First-principles data

Within r2SCAN, an In atom (bonded to 5 O; 3.74 Å from the defect) at interstitial H (charge -1; as H on metal; nearest metals Zn at 1.7 Å, In at 1.8 Å, Ga at 2.8 Å, In at 3.3 Å and In at 3.4 Å) in amorphous In-Ga-Zn oxide (In:Ga:Zn = 4:1:1) (remark: not checked against measurements; a learned potential made the glass; usually not the lowest form at this charge; without the cell's charged background, about 0.2 eV higher per unit of positive charge; with the core hole its sign may differ) is found to have an initial-state contribution to the In 1s binding energy shift from the average over In atoms in the defect-free film of -0.03 eV and an In 1s binding energy shift in the initial-state approximation, relative to the same atom without the defect of 0.02 eV.
Within r2SCAN, an In atom (bonded to 5 O and 1 H; to 5 O without the defect; 2.02 Å from the defect) at two interstitial H from a split H2 (charge 0; as one H on metal and a hydroxyl; the metals nearest to either H are In at 1.9 Å, In at 2.0 Å, In at 2.5 Å, In at 2.6 Å and In at 2.7 Å) in amorphous 10:1:1 indium-gallium-zinc oxide (remark: not checked against measurements; a learned potential made the glass; with the core hole its sign may differ) is found to have an initial-state contribution to the In 1s binding energy shift from the average over In atoms in the defect-free film of -0.01 eV and an In 1s binding energy shift in the initial-state approximation, relative to the same atom without the defect of 0.02 eV.
Within r2SCAN, an In atom (bonded to 5 O; 3.63 Å from the defect) at an O vacancy holding two H (charge +2; as one H on metal and a hydroxyl; the missing O was bonded to 3 In and 1 Zn; nearest metals Zn at 1.7 Å, In at 2.0 Å, In at 2.6 Å, In at 3.0 Å and In at 3.6 Å) in a-InZnO (In:Zn = 1:3) (remark: not checked against measurements; a learned potential made the glass; without the cell's charged background, about 0.2 eV higher per unit of positive charge; with the core hole its sign may differ) is found to have an initial-state contribution to the In 1s binding energy shift from the average over In atoms in the defect-free film of -0.06 eV and an In 1s binding energy shift in the initial-state approximation, relative to the same atom without the defect of -0.06 eV.
An In atom (with a share of the trapped electrons; neighbours O at 2.10, 2.17 and 2.28 Å; nearest metal Ga at 2.66 Å; 1.72 Å from the defect) at an O vacancy with one H 3.6 Å away (charge -1; as H on metal; the missing O was bonded to 1 In, 2 Ga and 1 Zn; the metals nearest to the vacant site are Ga at 1.3 Å, In at 1.7 Å, Zn at 2.7 Å, Ga at 3.1 Å and Zn at 3.3 Å) in amorphous In-Ga-Zn oxide (In:Ga:Zn = 2:1:3) was studied in r2SCAN (remark: not checked against measurements; a learned potential made the glass; metals trap two of the electrons, and in HSE06 such forms are almost never as stable as charge +1; without the cell's charged background, about 0.2 eV higher per unit of positive charge; with the core hole its sign may differ), where its initial-state contribution to the In 1s binding energy shift from the average over In atoms in the defect-free film equals 0.33 eV and its In 1s binding energy shift in the initial-state approximation, relative to the same atom without the defect equals -0.07 eV.
Within r2SCAN, an In atom (bonded to 5 O; 3.97 Å from the defect) at an O vacancy holding one H (charge -1; as H on metal; the missing O was bonded to 1 In, 1 Ga and 2 Zn; nearest metals Ga at 1.9 Å, Zn at 2.1 Å, In at 2.4 Å, Zn at 2.6 Å and In at 3.3 Å) in amorphous 1:1:4 indium-gallium-zinc oxide (remark: not checked against measurements; a learned potential made the glass; it may ionize in a larger cell; metals trap two of the electrons, and in HSE06 such forms are almost never as stable as charge +1; without the cell's charged background, about 0.2 eV higher per unit of positive charge; with the core hole its sign may differ) is found to have an initial-state contribution to the In 1s binding energy shift from the average over In atoms in the defect-free film of 0.06 eV and an In 1s binding energy shift in the initial-state approximation, relative to the same atom without the defect of 0.02 eV.
Within r2SCAN, an In atom (neighbours O at 1.99, 2.06, 2.09, 2.22 and 2.52 Å; nearest metal Ga at 2.99 Å; 2.46 Å from the defect) at an O vacancy (charge +2; the missing O was bonded to 4 In; nearest metals In at 2.3 Å, In at 2.4 Å, In at 2.5 Å, In at 2.8 Å and In at 3.0 Å) in a-InGaO (In:Ga = 2:1) (remark: not checked against measurements; a learned potential made the glass; without the cell's charged background, about 0.2 eV higher per unit of positive charge; with the core hole its sign may differ) is found to have an initial-state contribution to the In 1s binding energy shift from the average over In atoms in the defect-free film of 0.63 eV and an In 1s binding energy shift in the initial-state approximation, relative to the same atom without the defect of 0.52 eV.
Within r2SCAN, an In atom (bonded to 5 O; 3.80 Å from the defect) at interstitial H (charge +1; as a hydroxyl; nearest metals In at 2.4 Å, In at 2.6 Å, Zn at 2.8 Å, In at 2.8 Å and In at 2.8 Å) in amorphous In-Zn oxide (In:Zn = 5:1) (remark: not checked against measurements; a learned potential made the glass; without the cell's charged background, about 0.2 eV higher per unit of positive charge; with the core hole its sign may differ) is found to have an initial-state contribution to the In 1s binding energy shift from the average over In atoms in the defect-free film of -0.31 eV and an In 1s binding energy shift in the initial-state approximation, relative to the same atom without the defect of 0.07 eV.
Within r2SCAN, an In atom (with a share of the trapped electrons; neighbours O at 2.14, 2.16 and 2.18 Å; nearest metal In at 2.96 Å; 3.56 Å from the defect) at interstitial H (charge -1; as a hydroxyl; nearest metals In at 2.5 Å, Zn at 2.7 Å, Zn at 2.7 Å, In at 3.6 Å and Ga at 3.6 Å) in low-density a-InGaZnO4 model with ρ = 4.75 g·cm⁻³ (remark: not checked against measurements; a learned potential made the glass; metals trap two of the electrons, and in HSE06 such forms are almost never as stable as charge +1; without the cell's charged background, about 0.2 eV higher per unit of positive charge; with the core hole its sign may differ) is found to have an initial-state contribution to the In 1s binding energy shift from the average over In atoms in the defect-free film of 0.23 eV and an In 1s binding energy shift in the initial-state approximation, relative to the same atom without the defect of 0.32 eV.
An In atom (bonded to 5 O; 3.20 Å from the defect) (the higher in shift of 2 such) at interstitial H (charge -1; as H on metal; nearest metals In at 1.8 Å, In at 2.0 Å, In at 3.1 Å, In at 3.2 Å and In at 3.2 Å) in In2O3 with an amorphous structure was studied in r2SCAN (remark: not checked against measurements; a learned potential made the glass; usually not the lowest form at this charge; without the cell's charged background, about 0.2 eV higher per unit of positive charge; with the core hole its sign may differ), where its initial-state contribution to the In 1s binding energy shift from the average over In atoms in the defect-free film equals 0.07 eV and its In 1s binding energy shift in the initial-state approximation, relative to the same atom without the defect equals -0.11 eV.
Within r2SCAN, an In atom (with a share of the trapped electrons; neighbours O at 2.15, 2.22, 2.30, 2.41 and 2.50 Å; nearest metal Ga at 2.80 Å; 1.76 Å from the defect) at an O vacancy holding one H (charge -1; as H on metal; the missing O was bonded to 1 In, 1 Ga and 1 Zn; nearest metals Ga at 1.5 Å, In at 1.8 Å, Zn at 2.1 Å, In at 3.6 Å and In at 3.6 Å) in amorphous 2:1:1 indium-gallium-zinc oxide (remark: not checked against measurements; a learned potential made the glass; it may ionize in a larger cell; metals trap two of the electrons, and in HSE06 such forms are almost never as stable as charge +1; without the cell's charged background, about 0.2 eV higher per unit of positive charge; with the core hole its sign may differ) is found to have an initial-state contribution to the In 1s binding energy shift from the average over In atoms in the defect-free film of -0.14 eV and an In 1s binding energy shift in the initial-state approximation, relative to the same atom without the defect of 0.37 eV.
An In atom (bonded to 5 O; 2.32 Å from the defect) at an O vacancy (charge +2; the missing O was bonded to 2 In and 1 Zn; nearest metals In at 2.1 Å, Zn at 2.2 Å, In at 2.3 Å, Zn at 2.6 Å and Zn at 3.2 Å) in a-InZnO (In:Zn = 1:2) was studied in r2SCAN (remark: not checked against measurements; a learned potential made the glass; without the cell's charged background, about 0.2 eV higher per unit of positive charge; with the core hole its sign may differ), where its initial-state contribution to the In 1s binding energy shift from the average over In atoms in the defect-free film equals 0.05 eV and its In 1s binding energy shift in the initial-state approximation, relative to the same atom without the defect equals 0.43 eV.
Within r2SCAN, an In atom (bonded to 6 O; 3.69 Å from the defect) at interstitial H (charge -1; as a hydroxyl; nearest metals In at 2.4 Å, In at 2.7 Å, In at 2.7 Å, In at 3.0 Å and Ga at 3.2 Å) in amorphous 3:1:1 indium-gallium-zinc oxide (remark: not checked against measurements; a learned potential made the glass; the structure isn't a minimum in HSE06; it may ionize in a larger cell; metals trap two of the electrons, and in HSE06 such forms are almost never as stable as charge +1; without the cell's charged background, about 0.2 eV higher per unit of positive charge; with the core hole its sign may differ) is found to have an initial-state contribution to the In 1s binding energy shift from the average over In atoms in the defect-free film of -0.09 eV and an In 1s binding energy shift in the initial-state approximation, relative to the same atom without the defect of 0.14 eV.